Calculated properties

With PBEsol, we obtain for SrPb2Te3 (11-20) (P-3m1, no. 164) (6.9-Å-thick slab) a specific surface energy of 0.56 J m-2. With r2SCAN, we obtain for the (110) surface of CsVSe3 (C2221) (12.9 Å film) a specific surface energy of 0.15 J m-2. With r²SCAN+SOC, we obtain for a neutral Al interstitial in Pt2NiAl3 (R3m, no. 160) (supercell of 24 atoms) a density of electronic states g(E) within roughly 0.4 eV on either side of the Fermi level of 0.396 states/eV per atom. With PBEsol, we obtain for a slab model of the (010) surface of ZrTaC2 (≈9 Å thick, Ta → Mo substitution at the outermost Ta sites) a density of electronic states g(E) within roughly 0.2 eV on either side of the Fermi level of 0.331 states/eV per atom. With HSE06, we obtain for TaNbRh6Co6Al2 (Imm2, no. 44) a formation enthalpy of -0.10 eV/atom. Calculations on Si3CO8 (C2, no. 5) with mBJ (remark: doubtful) yield a hole eff. mass (directional harmonic avg.) of 7.418 m_e. With PBEsol, we obtain for BaCu2Al3 (Cmcm) a density of electronic states g(E) within roughly 0.4 eV on either side of the Fermi level of 0.290 states/eV per atom. Calculations on an Au atom occupying a Ge lattice site in argutite (GeO2) (1-in-8 replacement) with SOGGA yield a substitution energy of 6.65 eV.